Calculated properties

the transition state of the gas-phase ligand exchange WH2(O)F2 + SiH4 → WH3(O)F + SiH3F, singlet path; ωB97X-V; Si-F distance (forming bond): 1.89 Å; Si-F Mayer bond order (forming bond): 0.53
gas-phase formation of SiF(CH2CH3)3 and Zn(C2H5)F from SiF2(CH2CH3)2 and Zn(C2H5)2 via ligand exchange; ωB97X-D3(BJ); Si-F distance (reacting bond in the first reactant): 1.60 Å; Si-F Mayer bond order (reacting bond in the first reactant): 1.11; Hirshfeld charge on the Si in the first reactant: 0.50 e; Zn-C distance (reacting bond in the second reactant): 1.96 Å; Zn-C Mayer bond order (reacting bond in the second reactant): 0.97; Hirshfeld charge on the Zn in the second reactant: 0.48 e